With DFT-LDA, we obtain for KRbZnSe2 (space group Ima2) a ΔE_mix vs. Ibam K2ZnSe2 and Ibam Rb2ZnSe2 of 4.698 meV atom⁻¹.